DFT results

4H-SiC, chlorine incorporated on the carbon sublattice complexed with vanadium incorporated on the silicon sublattice, 4H polytype, charge -1, spin 3/2, on the hexagonal site of C and the hexagonal site of Si, about Cs symmetry, nucleus: C with 4 Si at 1.87 to 1.89 Å, 3.3 Å from the atom with the most spin | PBEsol on HSE06 geometries | ¹³C isotropic hyperfine parameter a_iso: 5.97 MHz | b(¹³C) (where A∥ = a + 2b): 1.07 MHz | spin-up minus spin-down electron count in the atom's Voronoi cell: 0.031 electrons
cubic C (Fd-3m), vacancy complexed with the vacancy, charge -1, spin 1/2, about Cs symmetry, nucleus: C with 3 C at 1.50 Å, 2.64 Å from the atom with the most spin | DD-PBE0 on HSE06 geometries (remark: may be spin-contaminated) | ¹³C isotropic hyperfine parameter a_iso: 229 MHz | b(¹³C) (where A∥ = a + 2b): 40.6 MHz | spin-up minus spin-down electron count in the atom's Voronoi cell: 0.391 electrons